Simulation summary

According to the study of a defect (r2SCAN+rVV10, against HSE06's band edges), Co on In's site in zinc-blende InAs (space group F-43m) has a defect's formation energy in mid-gap, under the growth that favours it of 1.47 eV.

According to the study of a defect (r2SCAN+rVV10, against HSE06's band edges), Li in an interstitial position in MgBeTe2 (space group I-42d) has a defect's formation energy in mid-gap, under the growth that favours it of 0.98 eV and an interstitial's formation energy in mid-gap, from its element of -0.32 eV.

At the the study of a defect (r2SCAN, against HSE06's band edges, with one trapped carrier's self-interaction removed) level, Cl in an interstitial position in BaMgO2 (space group P3_121) shows a defect's formation energy in mid-gap, under the growth that favours it of 1.75 eV and a mid-gap cost of interstitial Cl from its element of -0.62 eV.

According to the study of a defect (r2SCAN+rVV10, against HSE06's band edges), Cu in an interstitial position in Hg2CdTe3 (space group Cc) has a defect's formation energy in mid-gap, under the growth that favours it of 0.65 eV and an interstitial's formation energy in mid-gap, from its element of 0.65 eV.

According to the study of a defect (r2SCAN+rVV10, against HSE06's band edges), Si at the Se position in Au2(SeO3)2(SeO4) (space group Cmc2_1) has a defect's formation energy in mid-gap, under the growth that favours it of 3.09 eV.

At the the study of a defect (r2SCAN+rVV10, against HSE06's band edges) level, Bi on Si's site in Ag2MgSiTe4 (space group I-42m) shows a defect's formation energy in mid-gap, under the growth that favours it of 1.32 eV.

At the the study of a defect (r2SCAN+rVV10, against HSE06's band edges) level, Na on Hg's site in HgCd2S3 (space group Cc) shows a defect's formation energy in mid-gap, under the growth that favours it of 0.69 eV.

At the the study of a defect (r2SCAN+rVV10, against HSE06's band edges) level, Li at the Mg position in chalcopyrite MgGeSb2 shows a defect's formation energy in mid-gap, under the growth that favours it of 0.51 eV.

At the the study of a defect (r2SCAN+rVV10, against HSE06's band edges) level, Ti at the W position in tungstenite (WS2) (space group P6_3/mmc) shows a defect's formation energy in mid-gap, under the growth that favours it of 0.52 eV.

According to the study of a defect (r2SCAN, against HSE06's band edges), Ni in an interstitial position in Y2MoO6 (space group C2/c) has a defect's formation energy in mid-gap, under the growth that favours it of 0.62 eV and an interstitial's formation energy in mid-gap, from its element of 0.62 eV.

According to the study of a defect (r2SCAN, against HSE06's band edges), Ga at the Si position in ordered BeSn0.5Si0.5As2 (space group I-4) has a defect's formation energy in mid-gap, under the growth that favours it of -0.20 eV and a defect's formation energy in mid-gap on its cheapest site, under the growth that favours it of -0.20 eV.

At the the study of a defect (r2SCAN+rVV10, against HSE06's band edges) level, Ga in an interstitial position in Sn(SCN)F (space group Pnma) shows a defect's formation energy in mid-gap, under the growth that favours it of 2.94 eV and an interstitial's formation energy in mid-gap, from its element of 1.36 eV.

According to the study of a defect (r2SCAN, against HSE06's band edges), Zr on Mo's site in Ba3Mo2O9 (space group R-3c) has a defect's formation energy in mid-gap, under the growth that favours it of 2.23 eV.

According to the study of a defect (r2SCAN+rVV10, against HSE06's band edges), Cr at the Si position in AgCuCdSiTe4 (space group I-4) has a defect's formation energy in mid-gap, under the growth that favours it of 1.33 eV.

At the the study of a defect (r2SCAN, against HSE06's band edges, with one trapped carrier's self-interaction removed) level, Te at the Se position in Bi2(SeO3)2(SeO4) (space group C2/c) shows a defect's formation energy in mid-gap, under the growth that favours it of 0.09 eV.

According to the study of a defect (r2SCAN+rVV10, against HSE06's band edges), O in an interstitial position in In5SnSb3Te (space group P1) has a defect's formation energy in mid-gap, under the growth that favours it of 1.73 eV and an interstitial's formation energy in mid-gap, from its element of -1.45 eV.

According to the study of a defect (r2SCAN+rVV10, against HSE06's band edges), Zr at the Nb position in Cs2AgNbS4 (space group Fddd) has a defect's formation energy in mid-gap, under the growth that favours it of 0.42 eV.

At the the study of a defect (r2SCAN+rVV10, against HSE06's band edges) level, Hf at the Bi position in BiS2 (space group C2/m) shows a defect's formation energy in mid-gap, under the growth that favours it of 1.32 eV.

At the the study of a defect (r2SCAN+rVV10, against HSE06's band edges) level, As at the Se position in CsRe6Se8I3 (space group P2_1/c) shows a defect's formation energy in mid-gap, under the growth that favours it of 0.42 eV.

According to the study of a defect (r2SCAN, against HSE06's band edges), a Ga interstitial in GaO (space group Imm2) has a defect's formation energy in mid-gap, under the growth that favours it of 1.67 eV and an interstitial's formation energy in mid-gap, from its element of 1.67 eV.

According to the study of a defect (r2SCAN, against HSE06's band edges), Se in an interstitial position in Y2HfO5 (space group Cmcm) has a defect's formation energy in mid-gap, under the growth that favours it of 1.81 eV and an interstitial's formation energy in mid-gap, from its element of 1.81 eV.

At the the study of a defect (r2SCAN+rVV10, against HSE06's band edges) level, N at the O position in Sr2ScGaO5 (space group Ima2) shows a defect's formation energy in mid-gap, under the growth that favours it of 1.40 eV.

According to the study of a defect (r2SCAN, against HSE06's band edges), Zn on Si's site in 6H-SiC (space group P63mc) has a defect's formation energy in mid-gap, under the growth that favours it of 3.60 eV.

According to the study of a defect (r2SCAN, against HSE06's band edges), Na in an interstitial position in Y4C7 (space group P2_1/c) has a defect's formation energy in mid-gap, under the growth that favours it of 2.22 eV and an interstitial's formation energy in mid-gap, from its element of 2.22 eV.

At the the study of a defect (r2SCAN, against HSE06's band edges, with one trapped carrier's self-interaction removed) level, O on S's site in Li3PaS4 (space group P2/c) shows a defect's formation energy in mid-gap, under the growth that favours it of 0.20 eV.

According to the study of a defect (r2SCAN, against HSE06's band edges, with one trapped carrier's self-interaction removed), B in an interstitial position in Zr5Ti7O24 (space group Pc) has a defect's formation energy in mid-gap, under the growth that favours it of -2.39 eV and an interstitial's formation energy in mid-gap, from its element of -2.99 eV.

According to the study of a defect (r2SCAN, against HSE06's band edges), N at the O position in brownmillerite Sr2In2O5 has a defect's formation energy in mid-gap, under the growth that favours it of 2.63 eV.

At the the study of a defect (r2SCAN+rVV10, against HSE06's band edges) level, interstitial Ag in CdGa4Sb4S (space group R3m) shows a defect's formation energy in mid-gap, under the growth that favours it of 1.37 eV and an interstitial's formation energy in mid-gap, from its element of 1.37 eV.

At the the study of a defect (r2SCAN, against HSE06's band edges) level, Cl in an interstitial position in LaAsTe (space group Pnma) shows a defect's formation energy in mid-gap, under the growth that favours it of 2.91 eV and a mid-gap cost of interstitial Cl from its element of 0.48 eV.

According to the study of a defect (r2SCAN+rVV10, against HSE06's band edges), H in an interstitial position in Hg2ZnTe3 (space group Cc) has a defect's formation energy in mid-gap, under the growth that favours it of 1.43 eV.

At the the study of a defect (r2SCAN, against HSE06's band edges) level, S in an interstitial position in alpha-BiNbO4 shows a defect's formation energy in mid-gap, under the growth that favours it of 1.83 eV and an interstitial's formation energy in mid-gap, from its element of 1.67 eV.

According to the study of a defect (r2SCAN, against HSE06's band edges), Si at the S position in 15R-ZnS has a defect's formation energy in mid-gap, under the growth that favours it of 2.94 eV.